According to HSE, BaAl4O7 (barium aluminum oxide) (space group Pnma) has a calculated minimum direct energy gap of 6.13 eV and a calculated band-gap energy (incl. SOC) of 6.03 eV.
At the HSE level, Ba2ZnWO6 (barium zinc tungsten oxide) (space group Fm-3m) shows a calculated minimum direct energy gap of 4.64 eV, a calculated band-gap energy (incl. SOC) of 4.55 eV, a theoretical density of 7.68 g cm⁻³ and an E_compound − E_competing phases of -4 meV/atom.